Calculated properties

| formula | space group | case | method | photodiode cut-off frequency [GHz] | quantum efficiency η at λ = 157 nm [%] | bandwidth-efficiency product (BEP) [GHz] | saturation photocurrent density [A/cm²] |
|---|---|---|---|---|---|---|---|
| Cs3Al2H3F6 | P63/m | wavelength: 157, thickness: 1000, diameter: 30, bias: 2, gap: G0W0, bands: semilocal | a photodiode's simulation (drift-diffusion, with G0W0's gap and AMSET on r2SCAN's bands) | 0.01 | 74 | 0.01 | 3.4 |